| crystal | case | functional | remark | infrared intensity per cell for polarization perpendicular to the surface [km/mol] |
|---|---|---|---|---|
| bare Mo(110) surface | band of the C-H stretch of CH3 bonded to Mo and Si (the 3rd highest in wavenumber of 3 such; one mode per cell) at the reacting site before the step F* + SiMe3* → SiMe3F (earlier: SiMe3F dissociates at its bond to F), in-plane cell area of 1.1 nm² | DFT (PBEsol) | not checked against measurements | 0.2 |
| Si₀.₅Ge₀.₅(100) with OH on the Si atom and H on the Ge atom of every dimer, alternating sides along the row | band of the bend of GeH bonded to three Si (2 modes per cell) at the reacting site before the step O-H* + MoO2Cl2 → O-MoO2Cl* + HCl, in-plane cell area of 1.2 nm² | DFT (PBEsol) | not checked against measurements; one random arrangement of the alloy | 1.0 |
| amorphous InGaZnO₄ with a surface OH density of 6.9 nm⁻² | band of the bend of OH bonded to Ga and In (the highest in wavenumber of 3 such; one mode per cell) at the reacting site before the step O-H* + O-AlMe2* → (O)2AlMe* + CH4 (earlier: AlMe3 monomer binds at O-H and loses Me as CH4), in-plane cell area of 1.2 nm² | r2SCAN+rVV10 | not checked against measurements; one small patch, and a learned potential made the glass; noisy force constants | 6.0 |
| otherwise hydrogen-covered germanium (110) face | band of the antisymmetric Si-H stretch of SiH3 bonded to Ge (2 modes per cell) at the reacting site after the step SiH4(g) → SiH3* + H* (at two bonded surface atoms (bare Ge and bare Ge)), in-plane cell area of 1.4 nm² | r2SCAN+rVV10 | not checked against measurements; the product may have lower forms | 0.0 |